Compound; Space group; Theory; Rise of the phonon-limited resistivity with temperature at 300 K in r2SCAN, with any correction for spin-orbit coupling [% per K]
Zr6NiSb2; P-62m; Ziman's formula (on r2SCAN's electron-phonon coupling, with PBEsol's spin-orbit correction); 0.358
rhombohedral Ti2AsTe2; R-3m, #166; Ziman's formula (on r2SCAN's electron-phonon coupling, with PBEsol's spin-orbit correction); 0.370
trigonal InGaTe; P3m1, #156; Ziman's formula (on r2SCAN's electron-phonon coupling, with PBEsol's spin-orbit correction); 0.341
hexagonal Ta5N6; P6_3/mcm, #193; Ziman's formula (on r2SCAN's electron-phonon coupling, with PBEsol's spin-orbit correction); 0.402